Crystal & Symmetry & System & Method & Remark & Result \\
\hline
OH- and NH-terminated β-Si$_3$N$_4$(0001) (6.0 OH/nm², 6.0 NH/nm²) & - & reaction O-H* + MoOF4 → O-MoOF3* + HF, 1.50 nm² surface unit cell & optB88-vdW//r²SCAN+rVV10 & not checked against measurements; the slab has a lower form & reaction energy from the separated reactants to the separated products -0.31 eV \\
Hf_i (intralayer) in free-standing monolayer 1T-HfS$_2$ & - & - & dielectric-dependent range-separated hybrid r²SCAN & a further charge may be stable & ground-state charge for electron chemical potential at midgap 2 e; most positive thermodynamically stable charge 2 e; stable charge state, min. 0.00 e \\
polar orthorhombic (space group No. 29) Hf$_{0.5}$Zr$_{0.5}$O$_2$ co-substituted with Al (6.25% of cation sites) and Sc (6.25% of cation sites) plus compensating O-site vacancies (3.12% of O sites) & - & stress-free, Hf$_{14}$Zr$_{14}$Al$_2$Sc$_2$O$_{62}$ SQS supercell, one configuration & r²SCAN+rVV10 & a more distorted form of the stress-free polar phase is lower & effective coordination number of Sc 5.6; average bond distance of Sc to its bonded neighbors 2.110 Å; effective coordination number of O 3.3; average bond distance of O to its bonded neighbors 2.111 Å \\
methylated amorphous SiO$_2$ with 2.8 Si-CH$_3$/nm² and 1.4 OH/nm² (model of SiOCH) & - & reaction Ru(dmbd)(CO)3 → Ru(dmbd)(CO)2* + CO (Ru(dmbd)(CO)3 = tricarbonyl(2,3-dimethylbutadiene)ruthenium) at a full inhibitor layer of (dimethylamino)trimethylsilane (bound by SiMe3(NMe2) + H* → SiC3H9* + C2H7N; 0.7 per nm²), cell footprint 1.45 nm², gas pressure set to 10 Pa & transition-state theory on optB88-vdW//r²SCAN+rVV10 & not checked against measurements; from a constrained structure, not a true saddle; one patch of a glass that a learned potential made; the slab may have a lower form; with estimated vibrations & k$_B$ T² d ln k/dT for the reaction from the adsorbed state at 250 °C 1.81 eV; lg(k/s⁻¹) for the reaction starting from the adsorbed state, 250 °C -4.5; lg of the reactive collision probability at the surface at 250 °C -16.4 \\
the gas-phase dissociative electron attachment e⁻ + Au(N2) → Au⁻ + N2 & - & - & r²SCAN-D4//ωB97X-D3(BJ) & not checked against measurements & E$_{th}$ (thermochemical, 0 K) -2.22 eV \\
Sn-doped monoclinic HfO$_2$ (P21/c) with 6.25% of cation sites substituted & - & coherent with the (001) plane of the polar phase at +2% biaxial strain, in its own most stable orientation, one SQS supercell (Hf$_{30}$Sn$_2$O$_{64}$) & r2SCAN & not checked against measurements & mean static dielectric constant at fixed strain 17.8; static relative permittivity perpendicular to the film, strain fixed, long and twofold axes in-plane 20.4; ⟨ε$_∞$⟩ 4.53; lowest principal clamped static permittivity ε^S 14.7; intermediate principal value of the clamped static dielectric tensor 18.1; highest principal static k value at fixed strain 20.5 \\
polar orthorhombic (Pca21) Hf0.5Zr0.5O2 with La on 3.12% of the cation sites and Ta on 3.12% of the cation sites & - & stress-free, one quasi-random Hf15Zr15LaTaO64 cell & HSE06 & not checked against measurements & lattice parameter a 5.272 Å; b-axis length 5.063 Å; lattice parameter c 5.090 Å \\
Ru (elemental ruthenium) & P6$_3$/mmc & isolated 0.64 nm thick (0001) slab, slab of 3 atomic layers, ordered F adlayer (7.9 atoms/nm²) on the top surface, 300 K, transport along [11-20] & r2SCAN & not checked against measurements & width-normalised Sharvin conductance G$_{Sh}$/W 11.7 G₀/nm; Sharvin conductance per unit cross section G$_{Sh}$/A 1.42 ×10¹⁵ S/m²; ballistic conductance per area normalized to the bulk value 0.972; (σ/τ)/(σ/τ)_bulk at equal constant τ 0.827; ballistic conductance relative to the clean film along the same crystal direction 0.868 \\